Simulation summary

- TaNb$_2$V$_3$N$_6$ in P$\bar{6}$m2, no. 187, carbon atom occupying a nitrogen lattice site (C$_\text{N}$) (next to 3 Nb and 3 Ta), 5.56% C doping: PBE density of states within about 0.4 eV of the Fermi energy 0.256 states/eV per atom
- Ti$_2$VCN$_2$(11$\bar{2}$0) slab in P3m1, no. 156, 5.9 Å thin film: r²SCAN density of states within about 0.2 eV of the Fermi energy 0.520 states/eV per atom